Q: What does HSE06 on r2SCAN geometries give for an O atom (bonded to 2 In and 1 Zn; 2.89 Å from the defect) at an O vacancy holding two H (charge 0; as two H on metals; the missing O was bonded to 2 In and 2 Ga; nearest metals Ga at 1.8 Å, In at 2.1 Å, Ga at 2.4 Å, In at 2.5 Å and In at 3.6 Å) in amorphous phase of InGaZnO4 (270 K/ps quench) (remark: such values missed their lab check; a learned potential made the glass)?
A: The quadrupole coupling C_Q of ¹⁷O is 6.20 MHz.